First-principles data

RPBE//rev-vdW-DF2 run on reaction Mo(CH2CHCH2)Cp(CO)2* → Mo(CH2CHCH2)Cp(CO)* + CO* on Mo(321) precovered with 1.8 (Cp) per nm², A = 1.67 nm² (remark: the clean surface was searched harder than the layer) finished: coverage-induced shift of the transition-state energy from its clean-surface value, both relative to the gas phase = 1.16 eV
PBEsol on HSE06 geometries run on hexagonal boron nitride, boron–hydrogen complex (B_{N}–Hᵢ), at the measured lattice, charge 0, spin 1/2, about Cs symmetry, nucleus: N with 3 B at 1.43 to 1.46 Å, 2.66 Å from the atom with the most spin, mean of 2 alike finished: isotropic hyperfine parameter A_iso of ¹⁴N = 2.03 MHz, ¹⁴N anisotropic hyperfine constant b (A∥ = a + 2b) = 1.64 MHz, quadrupolar coupling constant CQ for nitrogen-14 = 0.40 MHz, Voronoi spin population of the atom = 0.022 electrons
ωB97X-D3(BJ) run on gas-phase oxidative addition of HI to Cu(acac) to give CuH(acac)I, acac: acetylacetonate finished: Hirshfeld atomic charge on copper in reactant 1 = 0.41 e, R_I–H (reacting bond in reactant 2) = 1.61 Å, BO_Mayer(I–H) of the reacting bond in reactant 2 = 0.99, Hirshfeld charge of the iodine atom in the second reactant = -0.06 e
rev-vdW-DF2//r2SCAN+rVV10 run on LiF(100), ligand transfer F* + SnCl2 → Cl* + SnFCl, which hands Cl to a top Li atom (originally bonded to 5 F), 1.18 nm² cell (remark: not checked against measurements) finished: adsorption energy before reaction (negative if bound) = -0.82 eV, overall reaction energy for the lowest-energy surface structure found, separated reactants to separated products = 0.60 eV
LAK with a full core hole on r2SCAN geometries run on amorphous Ga₂O₃, O atom (of a hydroxyl; neighbours Ga at 1.86 Å (which has 4 O), Ga at 1.95 Å (5 O); H at 1.009 Å; 1.01 Å from the defect) at interstitial H (charge +1; as a hydroxyl; nearest metals Ga at 2.4 Å, Ga at 2.4 Å, Ga at 2.6 Å, Ga at 2.7 Å and Ga at 3.4 Å) (remark: such values missed their lab check; a learned potential made the glass) finished: O K-edge XANES onset shift (same atom, with defect minus without) = 2.92 eV, O K-edge NEXAFS centroid shift referenced to the same atom without the defect = 1.32 eV
rev-vdW-DF2//r2SCAN+rVV10 run on S-covered W(110) at a coverage of 10.6 S atoms/nm², starting from the clean surface, reaction S(g) → S(surface), cell area 0.85 nm² (remark: r2SCAN+rVV10 missed its lab check) finished: mean ΔE_rxn from zero up to this coverage = -5.64 eV
HSE06 run on gallium monoarsenide (GaAs), sulfur–vacancy complex (SAs–VAs), overall spin moment 0 μB when the defect charge is +2, 1 μB when it is +1 (remark: one charge is never the lowest (negative U); the pair isn't bound at some charges; such energies were too low in their lab check) finished: vertical luminescence energy for conduction-band electron capture, initial defect charge +2 = 0.26 eV, E_opt (vertical), hole photoionization to the valence band from charge +2 = 1.09 eV
LC-ωPBE run on SiO₂ on strained Si₀.₅Ge₀.₅(001), lattice-matched in-plane to Si, Si dangling bond (backed by two Si and one Ge, a centre of the Pb family) near the interface, 0.9 Å into the Si0.5Ge0.5 from interface 1, total charge 0, reaction: Si• + HF → Si-F + H (remark: one path at one site in one model; the released atom ends up bonded, not free; an end point may not be fully relaxed; the path dips below its end; not checked against measurements) finished: reaction energy = -0.01 eV
r2SCAN+rVV10 on rev-vdW-DF2 geometries run on uncovered (110) surface of TiO₂ with the rutile structure, ordered monolayer of the alcohol C12H26O (R-OH → RO* + H*, R = dodecyl, H* on a surface anion), 3.49 molecules/nm², 2 per cell (remark: this kind of calculation missed its lab check; sensitive to the slab's thickness; such changes were mostly too negative; protons moved, so the layer isn't quite the equation's product) finished: Φ_coated − Φ_uncoated (step in E_vac at zero band bending) = -1.68 eV
PBE0-D3(BJ)//ωB97X-D3(BJ) run on post-reactive complex for TaH(CH₃)₂Cl₂ + BH₃ → TaH₂(CH₃)Cl₂ + BH₂CH₃ (ligand exchange, gas phase), multiplicity = 1 (remark: not checked against measurements) finished: H(298 K) − ΣH(free reactants, 298 K) = -183.8 kJ/mol
ωB97M-V//ωB97X-D3(BJ) run on gas-phase dissociation CrO2(NEtMe)2 → CrO2(NEtMe) + NEtMe (remark: not checked against measurements; the double hybrid and the other functionals disagree) finished: BDE(0 K) = 2.11 eV
r2SCAN+rVV10 run on Si(001)-(2×1):H surface with SB steps of the rebonded type, bare only at the reaction site, reaction B2H6(g) → BH3* + BH3(g) (dissociative adsorption) at two neighbouring rebonded atoms at a step's foot (bare Si and bare Si), surface supercell of 4.73 nm² (remark: not checked against measurements; other bonds change too) finished: reaction energy ΔE, separated reactants → separated products = -0.27 eV